First-principles data

When SrZn2Au2Al2 (space group R-3m) is calculated with WC, the electronic DOS in a window of about ±0.2 eV centered on the Fermi energy is 0.424 states/eV per atom.
We ran mBEEF on IrPd2Ge4 (space group P-1) (+2% uniaxial strain along [001]) and found that its electronic DOS in a window of about ±0.2 eV centered on the Fermi energy is 0.319 states/eV per atom.
We ran LDA (VWN) on Rh2CoAl3 (space group P4/mmm) and found that its electronic DOS in a window of about ±0.2 eV centered on the Fermi energy is 0.336 states/eV per atom.
When Sr2PtCoSi2 (space group P-4m2) is calculated with HSE12s, the electronic DOS in a window of about ±0.2 eV centered on the Fermi energy is 0.261 states/eV per atom.